Computed values

r²SCAN+rVV10 predicts that the reaction CF3COOH → O2CCF3* + H* on clean (0001) facet of Ru (1.01 nm² of surface per supercell) has a Bader charge of the reacting Ru atom at the transition state of 0.21 e and a Bader charge of the reacting H atom at the transition state of 0.13 e.